gas-phase EI fragmentation pathway AlCl3(PH3) + e⁻ → AlCl2(PH3) + Cl⁺ + 2e⁻ by r2SCAN-D4//ωB97X-D3(BJ) (remark: not checked against measurements) → thermochemical threshold energy at 0 K 18.11 eV
reaction NClBr2(g) + e⁻ → NBr2⁺(g) + Cl(g) + 2e⁻ by B2GP-PLYP-D3(BJ)//ωB97X-D3(BJ) (remark: not checked against measurements) → thermochemical threshold energy at 0 K 11.02 eV
reaction Ta(GeH3)Cl4(g) + e⁻ → Ta(GeH3)Cl3⁺(g) + Cl(g) + 2e⁻ by PBE0-D3(BJ)//ωB97X-D3(BJ) (remark: not checked against measurements) → thermochemical threshold energy at 0 K 10.96 eV
reaction BClBr2(g) + e⁻ → BBr2⁺(g) + Cl(g) + 2e⁻ by PBE0-D3(BJ)//ωB97X-D3(BJ) (remark: not checked against measurements) → thermochemical threshold energy at 0 K 12.18 eV
dissociative electron capture by gaseous ICl2 to give ICl⁻ and atomic chlorine by B2GP-PLYP-D3(BJ)//ωB97X-D3(BJ) (remark: not checked against measurements) → thermochemical threshold energy at 0 K -1.65 eV
the gas-phase ion-pair formation e⁻ + FeI2 → FeI⁺ + I⁻ + e⁻ by CCSD(T)//ωB97X-D3(BJ) (remark: not checked against measurements) → thermochemical threshold energy at 0 K 8.09 eV
polar dissociation of an isolated SiHClBr2 molecule to SiHClBr⁺ and Br⁻ by electron impact by ωB97M-V//ωB97X-D3(BJ) (remark: not checked against measurements) → thermochemical threshold energy at 0 K 8.29 eV
gas-phase dissociative electron attachment e⁻ + Me2C=CH2 → CH3CCH2 + CH3⁻, parent molecule: isobutene by r2SCAN-D4//ωB97X-D3(BJ) (remark: not checked against measurements) → thermochemical threshold energy at 0 K 3.95 eV
gas-phase dissociative ionization e⁻ + BMe(NMe2)2 → B(NMe2)2⁺ + CH3 + 2 e⁻ by PBE0-D3(BJ)//ωB97X-D3(BJ) (remark: not checked against measurements) → thermochemical threshold energy at 0 K 9.15 eV
gas-phase dissociative ionization e⁻ + c-C4HF7 → C4HF6 (SMILES F[C]1C(F)C(F)(F)C1(F)F) + F⁺ + 2 e⁻, parent molecule: heptafluorocyclobutane by PBE0-D3(BJ)//ωB97X-D3(BJ) → thermochemical threshold energy at 0 K 22.16 eV
gas-phase dissociative ionization e⁻ + BMe(NMe2) → BMe⁺ + NMe2 + 2 e⁻ by B2GP-PLYP-D3(BJ)//ωB97X-D3(BJ) (remark: not checked against measurements) → thermochemical threshold energy at 0 K 12.83 eV
the gas-phase ion-pair formation e⁻ + SiHFCl2 → SiFCl2⁺ + H⁻ + e⁻ by ωB97M-V//ωB97X-D3(BJ) (remark: not checked against measurements) → thermochemical threshold energy at 0 K 11.32 eV
the gas-phase dissociative ionization e⁻ + BCl3(OMe2) → BCl3 + Me2O⁺ + 2 e⁻ by ωB97M-V//ωB97X-D3(BJ) (remark: not checked against measurements) → thermochemical threshold energy at 0 K 10.28 eV
reaction CH2FCN(g) + e⁻ → CHFCN⁺(g) + H(g) + 2e⁻, parent molecule: fluoroacetonitrile by ωB97M-V//ωB97X-D3(BJ) → thermochemical threshold energy at 0 K 13.68 eV
dissociative (e,2e) ionization of gas-phase ScCl3(AsH3) to AsH3⁺ and neutral ScCl3 by CCSD(T)//ωB97X-D3(BJ) (remark: not checked against measurements) → thermochemical threshold energy at 0 K 10.53 eV
the gas-phase dissociative ionization e⁻ + Mo(tBu)F5 → MoF5⁺ + tBu + 2 e⁻ by B2GP-PLYP-D3(BJ)//ωB97X-D3(BJ) (remark: not checked against measurements) → thermochemical threshold energy at 0 K 11.05 eV